We ran LDA on the trigonal CoZnOS (11-20) surface (P3m1) (d_slab = 3.4 Å) and found that its magnetization M is 0.68 μ_B/atom. When the monoclinic W2MoSi6 (100) surface (C2/m) (d_slab = 11.7 Å) is calculated with r2SCAN+SOC, the D(E) averaged from about 0.2 eV below to about 0.2 eV above EF is 0.296 states/eV per atom. When a neutral Ni vacancy in B20 NiSi (P213) (32-atom simulation cell, Si-rich chemical potentials) is calculated with MACE-MPA-0 (machine-learned potential), the formation energy E_f is 0.37 eV. We ran PBE on a Ge-on-P substitution (next to 4 Si) in trigonal CuSi2P3 (P3m1) (1 of 12 replaced) and found that its D(E) averaged from about 0.4 eV below to about 0.4 eV above EF is 0.328 states/eV per atom. When monoclinic Hf2ZrS5Se (Cm) is calculated with PBE+D3(BJ), the atomic volume is 22.1 Å³/atom. We ran BLYP on a slab model of the (110) surface of NiZn (approximately 8 Å thick) and found that its E_vac − EF is 3.83 eV. We ran PET-OMat-S (machine-learned potential) on monoclinic ordered Cd0.125Hg0.25Zn0.625S (Pm) and found that its ΔHf is -0.60 eV per atom. We ran PBEsol on a slab model of the (110) surface of PtFe (approximately 8 Å thick) and found that its magnetization M is 1.68 μ_B/atom.